With MACE-MPA-0 (machine-learned potential), we obtain for neutral antisite Ni on the Cu sublattice (Ni_{Cu}) (next to 12 Cu) in cubic Cu7Ni [Fm-3m] (32-atom cell, Ni-rich) a ΔEf of 0.07 eV.
With PBEsol, we obtain for a neutral P vacancy (Vac_{P}) in monoclinic VPO5 [C2/m] (28-atom cell, from the pure elements) (remark: doubtful) a ΔEf of 11.07 eV.